Simulation summary

Compound & Symmetry & System & Method & Result \\
\hline
delafossite PdCoO2 & R-3m & - & optB88-vdW & electronic DOS in a window of about ±0.4 eV centered on the Fermi energy 0.342 states/eV per atom \\
(100) TaMo$_{10}$ surface & C2/m & 11.2 Å thick film & DFT-r2SCAN & work function Φ 3.73 eV \\
IrAl2 & Cmcm & - & MACE-MPA-0 (machine-learned potential) & modulus of rigidity (Hill average) 67.79 GPa; isotropic Young's modulus in the Voigt–Reuss–Hill (VRH) scheme 179.6 GPa; Poisson's ratio (Voigt–Reuss–Hill average) 0.325; aggregate compressional wave velocity V$_{P}$ 5.412 km/s; polycrystalline transverse sound velocity 2.756 km/s; Θ$_{D}$ (elastic) 370.6 K \\
Ag$_{4}$Sn & I4/m & - & DFT-PBEsol & elastic modulus C$_{33}$ 126.8 GPa; elastic modulus C$_{44}$ 41.68 GPa; Poisson's ratio (Voigt–Reuss–Hill average) 0.386; aggregate compressional wave velocity V$_{P}$ 3.697 km/s; polycrystalline transverse sound velocity 1.595 km/s; Θ$_{D}$ (elastic) 205.5 K \\